Calculated properties

Q: What does PBE0-D3(BJ)//ωB97X-D3(BJ) give for the gas-phase reaction Si(CH3)3(NHSi(CH3)3) + cyclo[OSiH2OSiH2] → Si(CH3)3(NHSiH2OSiH2OSi(CH3)3) (second reactant: a molecular model of a siloxane ring of two Si; surface modeled: silica) (remark: not checked against measurements)?
A: The 298 K reaction enthalpy is -162.1 kJ mol⁻¹.

Q: What does r²SCAN-D4//PBE0-D3(BJ) give for the gas-phase reaction Al(iPr-amd)I2 → AlHI2 + CH3CH(CH3)NC(CH3)NC(CH3)CH3 (iPr-amd: N,N'-diisopropylacetamidinate) (remark: not checked against measurements)?
A: The ΔH_298K of reaction is 312.4 kJ mol⁻¹.

Q: What does ωB97M(2)//PBE0-D3(BJ) give for the gas-phase reaction SeH(OiPr) → SeH2 + Me2CO (remark: not checked against measurements)?
A: The ΔH_298K for the reaction is -53.1 kJ mol⁻¹.

Q: What does ωB97M-V//PBE0-D3(BJ) give for the gas-phase reaction Rh(hfac)3 + NH3 → Rh(NH2)(hfac)2 + Hhfac (hfac: hexafluoroacetylacetonato) (remark: not checked against measurements)?
A: The ΔH_298K for the reaction is 151.9 kJ mol⁻¹, the reaction free energy at 298 K and 1 bar is 129 kJ mol⁻¹, the reaction free energy at 500 K and 1 bar is 112 kJ mol⁻¹ and the reaction free energy at 700 K and 1 bar is 95 kJ mol⁻¹.

Task: estimate the CCSD(T)//PBE0-D3(BJ) result for the gas-phase reaction Zr(OMe)3(OEt) → Zr(OH)(OMe)3 + C2H4 (remark: not checked against measurements).
Answer: ΔH_298K for the reaction 59.2 kJ mol⁻¹

Q: What does PBE0-D3(BJ) give for the gas-phase reaction ZrCl3(StBu) → ZrCl3(SH) + Me2C=CH2 (remark: not checked against measurements)?
A: The ΔH_298K for the reaction is 88.1 kJ mol⁻¹ and the reaction entropy at a temperature of 298 K and a pressure of 1 bar is 193 J/(mol K).

Q: What does r²SCAN-D4//ωB97X-D3(BJ) give for vapor-phase HCl addition to WOCl4 producing W(OH)Cl5 (remark: not checked against measurements)?
A: The 298 K reaction enthalpy is 17.2 kJ mol⁻¹.

Task: estimate the PW6B95-D3(BJ)//ωB97X-D3(BJ) result for vapor-phase SiH4 addition to MoO2Cl2 producing Mo(SiH3O)(OH)Cl2 (remark: not checked against measurements).
Answer: 298 K reaction enthalpy -73.0 kJ mol⁻¹